Calculated properties

[DFT (r2SCAN)] NiMo₈ (I4/mmm): bulk modulus = 260 GPa
[DFT (r2SCAN)] BaSr₃Zr₄O₁₂ (P4̄2m), biaxial ε∥ = -0.5%, (001) plane: calculated smallest direct gap = 4.166 eV